DFT results

cubic LiSr4B3N6 in Im-3m
functional: r²SCAN
effective mass of electrons: 0.40 mₑ

SrAg2BiF8 in P-1
functional: r²SCAN
saturation magnetic polarisation Js: 0.064 T
DOS spin polarization at EF: -100 %

hexagonal EuIn2 in P63/mmc
functional: r²SCAN
mean Bader effective charge QB of Eu: 1.20 e
mean Bader effective charge QB of In: -0.60 e

monoclinic LaSbF8 in P21/m
functional: r²SCAN
mean Bader effective charge QB of La: 2.40 e
mean Bader effective charge QB of Sb: 3.42 e
mean Bader effective charge QB of F: -0.73 e

Ni3InGe2 in P6/mmm
functional: r²SCAN
elastic constant C11: 238 GPa
elastic constant C12: 107 GPa
elastic constant C13: 81.5 GPa
elastic constant C33: 283 GPa
elastic constant C44: 57.2 GPa

orthorhombic ZrMnFe in Imma
functional: r²SCAN
formation energy from the elements: -0.13 eV per atom

rhombohedral ScIn3S6 in R3
functional: r2SCAN shifted to the HSE06 gap
no(589 nm): 3.02
refractive index along the c axis at 589 nm: 2.99

orthorhombic Ca2CuHfSe5 in Cmc21
functional: r²SCAN
formation energy from the elements: -1.51 eV per atom

orthorhombic ScZnGe in Pnma
functional: r²SCAN
mean ε2 over 800–2500 nm (interband only, no Drude term): 26

orthorhombic Na2BaNb2O7 in Imm2
functional: r²SCAN
electron effective mass me* along the c direction: 0.59 mₑ
electron effective mass along a: 1.3 mₑ

Fe3Ga2Si3 in P-1
functional: r²SCAN
hole effective mass at 23° from the normal to the ac plane: 0.47 mₑ
effective hole mass along a direction tilted 18° from the c axis: 0.72 mₑ
hole effective mass at 11° from the normal to the bc plane: 1.1 mₑ

Ag2CuRhO4 in P2/m
functional: r2SCAN+U
O 2p electron count per atom (filled states): 5.0
barycentre of the filled part of the O 2p band referenced to the Fermi energy: -4.21 eV

C11H8N4O7 in P-1
functional: r2SCAN+rVV10
effective mass of electrons: 8.50 mₑ

YGa2Sn in P4/mmm
functional: r²SCAN
mean Bader effective charge QB of Y: 1.52 e
mean Bader effective charge QB of Ga: -0.49 e
mean Bader effective charge QB of Sn: -0.54 e

Mg3Pd2Sn2 in C2/m
functional: r²SCAN
ħω_p (intraband, unscreened): 5.01 eV
unscreened plasma energy (minimum over polarisation directions): 4.32 eV
energy of the lowest-lying plasmon: 13.34 eV
−ε1/ε2 at 633 nm: 0.15
solar absorptivity of the opaque material: 39 %
VLT (10 nm film): 20 %

monoclinic Ba2BiPdO6 in C2/m
functional: r²SCAN
bulk modulus K: 97 GPa

CuMnS4 in P21/c
functional: r²SCAN
absolute value of the nuclear quadrupole coupling constant of manganese: 8.77 MHz
Mn NQR frequency ν_NQR (highest line): 2.50 MHz

orthorhombic ZrMo3B2C2 in Amm2
functional: r²SCAN
volume: 11.0 Å³ per atom

monoclinic K3La(AsO4)2 in P21
functional: r²SCAN
elastic constant C46: -0.3 GPa

wurtzite boron monophosphide in P63mc
functional: r²SCAN
B/G: 0.97
compressional wave velocity: 11.6 km s⁻¹
transverse wave speed cT: 7.66 km s⁻¹
mean sound velocity vm: 8.39 km s⁻¹
Debye temp.: 1101 K
glass limit of κ_lat: 2.9 W/(m K)
experimental value: BP (adamantine, F-43m): Debye temperature = 975 K (single crystal)

monoclinic Rb2CdPaSe4 in P2/m
functional: r2SCAN+rVV10
volume: 30.4 Å³ per atom

RbNp(PO4)2 in C2/m
functional: r2SCAN+U
formation energy from the elements: -2.72 eV per atom

triclinic C11H15NO in P-1
functional: r2SCAN+rVV10 shifted to the HSE06 gap
RI at 589 nm (vibration direction 49° from a): 1.56
n(589 nm) at 21° from the b axis: 1.73
refractive index n for 589 nm light polarised at 39° to the c axis: 1.82

monoclinic PuP2ClO8 in C2/m
functional: r²SCAN
magnitude of ms(Pu) with SOC: 3.19 Bohr magnetons
net μ_spin (SOC): 2.85 μB per formula unit

monoclinic Sr2ZrTaO6 in C2/m
functional: r²SCAN
strontium 4d density of states at the Fermi energy per eV per strontium atom: 0.060
zirconium 4d density of states at the Fermi energy per eV per zirconium atom: 0.80
tantalum 5d density of states at the Fermi energy per eV per tantalum atom: 1.08
oxygen 2p density of states at the Fermi energy per eV per oxygen atom: 0.030

trigonal Ba2Ti2F11 in P3221
functional: r2SCAN+U
volume: 14.7 Å³ per atom

triclinic C12H14N4O6Zn in P-1
functional: r2SCAN+rVV10
main component Vzz of the EFG tensor at Zn: -4.26 ×10²¹ V/m²
Zn-site field-gradient asymmetry parameter: 0.36
absolute value of the nuclear quadrupole coupling constant of zinc: 12.6 MHz
Zn NQR frequency ν_NQR (highest line): 3.68 MHz

tetragonal Tl2CdCl2F2 in I4/mmm
functional: r²SCAN
electron density-of-states effective mass: 0.56 mₑ
Nc at 300 K: 1.1e+19 cm^-3
gap to the next-higher conduction band: 2.87 eV
hole eff. mass: 0.92 mₑ
DOS effective mass m*_DOS (holes): 3.3 mₑ
valence band effective density of states Nv at 300 K: 1.5e+20 cm^-3

hexagonal Mg2PtGa3 in P63/mmc
functional: r²SCAN
CIE L*: 85
CIELAB a* (+ red, − green): -1
yellowness (b*): 4
colour coordinate C* (CIELAB): 4

Sc5Si2Sb in I4/mcm, 121Sb Mössbauer spectrum
functional: r²SCAN
Sb isomer shift relative to InSb: 1.98 mm/s
eQV_zz(Sb): -2.37 mm/s
main component Vzz of the EFG tensor at Sb: 5.41 ×10²¹ V/m²
Sb-site field-gradient asymmetry parameter: 0.00

tetragonal SrAg2Sb2 in P4/nmm
functional: r2SCAN+rVV10
ħω_p: 4.39 eV
RMS Fermi velocity: 8.80 ×10⁵ m/s
product of resistivity and mean free path: 23.6 ×10⁻¹⁶ Ω m²
min. plasma freq.: 1.51 eV
maximum plasma frequency: 5.27 eV
resistivity–mean free path product along the best axis: 16.6 ×10⁻¹⁶ Ω m²

hexagonal PdNb4S8 in P63/mmc
functional: r²SCAN
intensity reflection coefficient at 450 nm: 40 %
intensity reflection coefficient at 550 nm: 35 %
intensity reflection coefficient at 633 nm: 29 %
intensity reflection coefficient at 650 nm: 28 %